| Compound | Space group | Case | Functional | Remark | Result |
|---|---|---|---|---|---|
| Ca₂TiTaO₆ | P4/mmm | on the lattice of Sr2TiTaO6 | PBE+U | - | density of states N(E) averaged over approximately E_F ± 0.2 eV 0.233 states/eV per atom |
| TiWAgCu₂ | I4mm | - | LAK | - | density of states N(E) averaged over approximately E_F ± 0.2 eV 0.846 states/eV per atom |
| YHf₂Nb | Pmm2 | - | GGA-PBE | - | density of states N(E) averaged over approximately E_F ± 0.2 eV 1.016 states/eV per atom; avg. Fermi velocity v_F 2.694 10⁵ m/s |
| MnFeCo3Pd3 | P4mm | +1.6% biaxial strain in the (001) plane, other dimensions held | RPBE | - | density of states N(E) averaged over approximately E_F ± 0.2 eV 0.942 states/eV per atom; spin polarization near E_F -65.94 %; highest spin moment of any atom 3.800 μB |
| Hf₂TiSe₄Te₂ | P3m1 | on the lattice of Hf2ZrSe4Te2 | r2SCAN+D3(BJ) | - | density of states N(E) averaged over approximately E_F ± 0.2 eV 0.263 states/eV per atom |
| CoAg | P-6m2 | - | LAK | - | density of states N(E) averaged over approximately E_F ± 0.2 eV 0.387 states/eV per atom; avg. Fermi velocity v_F 6.159 10⁵ m/s; spin polarization near E_F -41.21 %; highest spin moment of any atom 2.038 μB |
| ZrTa₄C₅ | R3̄m | -3% biaxial strain in the (0001) plane, other dimensions held | GGA-PBE | - | density of states N(E) averaged over approximately E_F ± 0.2 eV 0.268 states/eV per atom; strain energy per atom 50.44 meV/atom; average in-plane normal stress (+ tensile, − compressive) -24.82 GPa |
| silver indium oxide | P4/mmm | - | optB86b-vdW | doubtful | density of states N(E) averaged over approximately E_F ± 0.2 eV 0.259 states/eV per atom |
| Co6Cu | R-3m | +2% biaxial strain in the (0001) plane | r2SCAN+rVV10 | - | density of states N(E) averaged over approximately E_F ± 0.2 eV 0.660 states/eV per atom; spin polarization near E_F -60.48 %; highest spin moment of any atom 1.939 μB |
| Sr₂TiNbO₆ | P4/mmm | - | PW91 | doubtful: the k-mesh, or the interpolation on it, may be too coarse | density of states N(E) averaged over approximately E_F ± 0.2 eV 0.192 states/eV per atom |
| In₃SbTe₆ | R3m | on the lattice of Bi3SbTe6 | r2SCAN+D3(BJ) | - | density of states N(E) averaged over approximately E_F ± 0.2 eV 0.226 states/eV per atom |
| InBNP | P6̄m2 | on the lattice of GaBNP | DFT-LDA | - | density of states N(E) averaged over approximately E_F ± 0.2 eV 0.121 states/eV per atom |
| B₂NAs | C2/m | on the lattice of B2NP | rVV10 | - | density of states N(E) averaged over approximately E_F ± 0.2 eV 0.298 states/eV per atom |
| Nb₄N₅ | I4/m | -3% biaxial strain in the (100) plane | GGA-PBE | - | density of states N(E) averaged over approximately E_F ± 0.2 eV 0.219 states/eV per atom; strain energy per atom 45.77 meV/atom; average in-plane normal stress (+ tensile, − compressive) -22.36 GPa |
| vanadium dioxide | I4₁/amd | - | GGA-PBEsol | - | density of states N(E) averaged over approximately E_F ± 0.2 eV 0.631 states/eV per atom; spin polarization near E_F 94.71 %; highest spin moment of any atom 1.049 μB |
| Co₃Ir | P6̄m2 | - | GGA-PBEsol | - | density of states N(E) averaged over approximately E_F ± 0.2 eV 1.226 states/eV per atom; avg. Fermi velocity v_F 2.661 10⁵ m/s; spin polarization near E_F -3.29 %; highest spin moment of any atom 1.731 μB |
| CaMg₂Pb | P4/mmm | - | DFT-LDA | - | density of states N(E) averaged over approximately E_F ± 0.2 eV 0.540 states/eV per atom; avg. Fermi velocity v_F 6.614 10⁵ m/s |
| molybdenum mononitride | P6₃/mmc | - | AM05 | - | density of states N(E) averaged over approximately E_F ± 0.2 eV 0.400 states/eV per atom |
| GeHf₃C₃Sn | P3m1 | at 6 GPa | GGA-PBE | - | density of states N(E) averaged over approximately E_F ± 0.2 eV 0.125 states/eV per atom |
| TaTi₃N₄ | P3̄m1 | - | WC | - | density of states N(E) averaged over approximately E_F ± 0.2 eV 0.625 states/eV per atom |
| MoReS₂Se₂ | P6̄m2 | - | r2SCAN+D3(BJ) | - | density of states N(E) averaged over approximately E_F ± 0.2 eV 0.475 states/eV per atom |
| TaWS3Se | - | sheet | RPBE | - | density of states N(E) averaged over approximately E_F ± 0.2 eV 0.483 states/eV per atom |
| SrFeNO₂ | P4/mmm | at 5 GPa | GGA-PBEsol | - | density of states N(E) averaged over approximately E_F ± 0.2 eV 0.435 states/eV per atom; spin polarization near E_F -13.65 %; highest spin moment of any atom 1.830 μB |
| TiNbAlC | P3̄m1 | +2.4% uniaxial strain along [1-100], other dimensions held | GGA-PBE | doubtful: the k-mesh, or the interpolation on it, may be too coarse | density of states N(E) averaged over approximately E_F ± 0.2 eV 0.327 states/eV per atom |